Computed values

Q: What does rev-vdW-DF2 give for decomposition of adsorbed CH3CH to adsorbed CH3 and adsorbed CH on the Mo(110) surface?
A: The carbon–carbon distance in the transition structure (bond being broken) is 2.08 Å, the absolute value of the transition-state imaginary frequency, frozen slab is 479 cm-1, the Bader charge on the adsorbate in the transition state (net) is -0.93 e and the zero-point energy contribution to the forward activation barrier is -0.07 eV.

Task: estimate the B2GP-PLYP-D3(BJ)//ωB97X-D3(BJ) result for the dissociation of gaseous TeH(SiH3) into TeH and SiH3 (remark: not checked against measurements).
Answer: bond dissociation energy (BDE) at 0 K 2.62 eV

Q: What does r2SCAN with HSE06 band edges give for Ti on Si's site in beta-Si3N4 [P63/m] (remark: less sure for a partly filled d or f shell; the carriers may be the host's own; a charge may not be stable; the host's gap may be too narrow; this method missed its lab check)?
A: The (2-/-) defect level above the top of the valence band is 5.44 eV and the (2-/-) defect level below the bottom of the conduction band is 0.33 eV.

Q: What does ωB97M-V/SMD//B3LYP-D4 with 12 explicit outer waters give for the reaction [TeO(OH)5]⁻ + H3PO4 ⇌ [Te(HPO4)(OH)5]⁻ + H2O in aqueous solution (ligand, in any protonation state: phosphate) (remark: not checked against measurements, and ωB97M-V/SMD's mean absolute error on binding constants is 1.8 log units)?
A: The base-10 logarithm of the equilibrium constant at 25 °C is 1.1 and the ΔrG° at 25 °C is -6.3 kJ/mol.

Q: What does ωB97M-V//ωB97X-D3(BJ) give for gaseous SnEt2Cl (name: chlorodiethyltin) (remark: not checked against measurements)?
A: The IE_v is 7.69 eV, the adiabatic IE is 6.76 eV, the EA (vertical) is 1.63 eV, the adiabatic electron affinity (EA_a) is 2.30 eV and the negative-ion vertical detachment energy is 2.70 eV.

Q: What does PBEsol on rescaled r2SCAN geometries give for one nitrogen atom introduced into the amorphous Ti42Si8N50 structure (in one cell, at the highest saddle of the easiest endless path, with nearby atoms N 1.39, Ti 2.02, Ti 2.02, Ti 2.13, Ti 2.17 Å away, without zero-point energy) (remark: not checked against measurements; the glass itself settled at a site, which makes this unsure; a most stable site has a host atom moved to another place, and a lower one may have been missed; exchange with the host's own atoms wasn't searched, and may be easier; for H in metallic glasses such barriers are mostly above the measured ones; a learned potential made the glass)?
A: The diffusion activation energy ED is 3.23 eV.

Q: What does PBE0-D3(BJ) give for gaseous GeF4(py) (py: pyridine)?
A: The Ge-F internuclear separation (center-ligand) is 1.722 Å, the Ge-N internuclear separation (center-ligand) is 2.116 Å, the IAO atomic charge at the Ge centre is 1.91 e and the atoms-in-molecules (AIM) charge of the central Ge atom is 2.70 e.

Q: What does B2GP-PLYP-D3(BJ)//ωB97X-D3(BJ) give for the gas-phase dissociative ionization e⁻ + ZrF4(PMe3) → ZrF3(PMe3) + F⁺ + 2 e⁻ (remark: not checked against measurements)?
A: The thermochemical threshold Eth(0 K) is 24.07 eV.

Q: What does HSE06 give for an O vacancy near the interface of Al2O3 on 4H-SiC(0001) (5.9 Å into the amorphous Al2O3 from interface 1, the Si face, (0001), of 4H-SiC against Al2O3, at a site bonded to 3 Al) (remark: one site in one model)?
A: The total spin magnetisation in charge state +1 is 1 Bohr magnetons, the shortest distance between Al atoms on opposite sides of the vacancy, charge state +1 is 3.02 Å and the Hirshfeld spin on the main spin-bearing atom, Al, q = +1 is 0.37 Bohr magnetons.

Task: estimate the HSE06 result for W on Si's site in 3C-SiC [F-43m] (in its lowest form at each charge) (remark: not checked against measurements).
Answer: formation energy change ΔE_form of the defect in charge state 0 for a -1.5% hydrostatic change in cell volume 176 meV, formation energy change ΔE_form of the defect in charge state 0 for a +1.5% hydrostatic change in cell volume -170 meV, ΔEf at -2% biaxial strain in the (001) plane, lowest-energy defect orientation, q = 0 294 meV, ΔEf at +2% biaxial strain in the (001) plane, lowest-energy defect orientation, q = 0 -314 meV, ΔE_form (-1% strain, uniaxial stress ∥ [110], q = 0, most stable orientation) 78 meV and ΔE_form (+1% strain, uniaxial stress ∥ [110], q = 0, most stable orientation) -84 meV

Task: estimate the PBE0-D3(BJ)//ωB97X-D3(BJ) result for the gas-phase ion-pair formation e⁻ + ReF2 → ReF⁺ + F⁻ + e⁻ (remark: not checked against measurements).
Answer: thermochemical threshold Eth(0 K) 10.29 eV

Q: What does CCSD(T)//ωB97X-D3(BJ) give for dissociative electron capture by gaseous CrO2Cl to give CrOCl⁻ and atomic oxygen (remark: not checked against measurements; a large triples correction; spin-contaminated)?
A: The thermochemical threshold Eth(0 K) is 2.98 eV.

Task: estimate the PBEsol ΔSCF on r2SCAN+rVV10 geometries result for a surface O atom (bonded to 5 Al; 2.2 Å below the adsorbate-free surface's top heavy atom; one of 3 alike) beside intact adsorbed hexafluorobutadiene on bare α-Al2O3(0001) (coverage 0.73 per nm²) (remark: its lab check passed, but had no case like this).
Answer: O 1s core-level binding energy (CLBE, from the surface's pre-adsorption vacuum level, aligned to one measured peak) 535.93 eV and EB(O 1s) − EB(substrate O 1s) 0.46 eV

Task: estimate the HSE06 result for an arsenic interstitial in rhombohedral barium titanium oxide (remark: a lower state may be missing; the host's gap is unsure; this method missed its lab check).
Answer: (+/3+) defect level above the top of the valence band 3.24 eV, (+/3+) defect level below the bottom of the conduction band 1.05 eV, (-/+) defect level above the top of the valence band 3.37 eV and (-/+) defect level below the bottom of the conduction band 0.91 eV

Task: estimate the optB88-vdW on rev-vdW-DF2 geometries result for an ordered monolayer of the alcohol C18H38O (R-OH → RO* + H*, R = octadecyl, H* on a surface anion) on unmodified WO3(001) in the monoclinic phase (3.69 molecules per nm², 2 per cell) (remark: this kind of calculation missed its lab check; such changes were mostly too negative; protons moved, so the layer isn't quite the equation's product).
Answer: work function shift ΔΦ on coating (vacuum-level step, excluding band bending) -1.81 eV

Task: estimate the r²SCAN result for wurtzite Al0.75Sc0.25N doped with 16.7% Ga on the cation sites ((0001) film at 0% biaxial strain, one quasi-random Al28Sc12Ga8N48 cell, single domain) (remark: not checked against measurements).
Answer: C11 324 GPa, C12 144 GPa, C13 124 GPa, C33 262 GPa and C44 100 GPa